First-principles data

Within r²SCAN, Au$_7$Tl$_2$ (space group No. 166) is found to have a computed bandgap of 0.00 eV. Within DD-r2SCANH with spin-orbit coupling, BaLaAuS3 (space group Cmcm) is found to have a computed bandgap of 2.89 eV. VFeCoGe (space group No. 216) was studied in r²SCAN, where its computed bandgap equals 0.00 eV. Within r²SCAN, Ti$_2$Ta$_2$NbC$_5$ (space group No. 12) is found to have a computed bandgap of 0.00 eV. Rb$_2$CaCl$_4$ (space group No. 139) was studied in HSE06, where its computed bandgap equals 6.27 eV. RbTe4 (space group Pbcm) was studied in HSE06, where its computed bandgap equals 0.85 eV. Sr$_3$P$_6$O$_6$N$_8$ (space group No. 147) was studied in HSE06, where its computed bandgap equals 6.01 eV. Within r2SCAN+rVV10, Ac$_3$SiTe$_2$ (space group No. 70) is found to have a computed bandgap of 0.00 eV.